Calculated properties

r2SCAN+rVV10 shifted to the HSE06 gap predicts that Na2MgTe2 (space group Ibam) has a na(589 nm) of 2.40, a refractive index at 589 nm for light polarized along b of 2.35 and a n (E ∥ c, λ = 589 nm) of 2.41.